DFT results

According to r²SCAN, titanium at a Σ7 (0001) twist boundary in hexagonal close-packed ruthenium (substituting for Ru, 0.75 solute atoms per nm²) has a shortest Ti–Ru interatomic distance of 2.55 Å, a net Bader charge of the Ti solute atom of 1.45 e and a grain boundary expansion relative to the clean boundary, measured along the boundary normal of 0.01 Å.